First-principles data

## Sn at the [12̄10](101̄3) STGB in hcp Ru (tilt axis [12̄10], boundary plane (101̄3)), one solute atom per 0.67 nm²
DFT (r2SCAN) results
remark: not checked against measurements; the host has moments that may be an artifact
solute segregation energy at the fracture surface, lowest-energy site of both surfaces, relative to a substitutional site in bulk Ru (negative means attraction to the surface): -2.91 eV